Calculated properties

## Ni3Al4(001) (C2/m), 9.1 Å film
DFT-PBE results
mean NN distance: 2.397 angstrom
film thickness t from the outermost nuclear positions: 7.473 angstrom
shortest interatomic distance: 2.359 angstrom

## K4HfCS6(010) (Imm2), 5.7 Å film
DFT-r2SCAN results
mean NN distance: 2.381 angstrom
film thickness t from the outermost nuclear positions: 4.030 angstrom
shortest interatomic distance: 1.728 angstrom